Calculated properties

| formula | space group | system | theory | remark | energy of the defect's acceptor level (E_VBM = 0) [eV] | ionisation energy of the defect's deepest level with respect to the closer band edge [eV] |
|---|---|---|---|---|---|---|
| ordered BeGeAs1.5P0.5 | #5 | Cd on the Ge site | a hydrogen-like model (on r2SCAN's band mass) | a hydrogen-like estimate | 0.04 | 0.14 |